DFT results

rhombohedral TiNb2C2 (R-3m)
functional: r²SCAN
mass density: 6.83 g cm⁻³
decomposition energy (negative if stable): -13 meV/atom
atomisation energy per atom: 7.31 eV per atom
density of states at the Fermi energy: 0.23 per eV per atom

tetragonal Ga2GeS (I-42d)
functional: evGW0
theoretical electronic band gap: 1.60 eV